Simulation summary

- NbF4 (space group I4/mmm): r2SCAN+rVV10 elastic constant C33 42.71 GPa, elastic constant C44 20.89 GPa, Poisson's ratio from the Hill-averaged bulk and shear moduli 0.225
- Ba3CaSn2O9 (space group No. 164): PBEsol ΔEf -2.26 eV atom⁻¹
- HfZr2In (space group No. 123): LDA atomic volume 20.5 Å³/atom
- hexagonal WO3 (space group No. 191), +3.38% shear strain between [1-100] and [0001]: AM05 calculated lowest direct band-gap energy E_dir 1.243 eV; vs expt.: unstrained WO3 (P21/c): smallest direct gap = 3.5 eV (direct optical gap, photoelectrochemical)